Calculated properties

According to rev-vdW-DF2, monoclinic Pb<sub>5</sub>SnTe<sub>6</sub> [C2/m] (ε<sub>biax</sub> = +2.25% in the (100) plane) (remark: without LO-TO splitting) has a highest zone-center phonon frequency of 98 cm⁻¹.
At the GGA-PBEsol level, HfTaIn4 [P4/mmm] (remark: without LO-TO splitting) shows a highest zone-center phonon frequency of 170 cm⁻¹.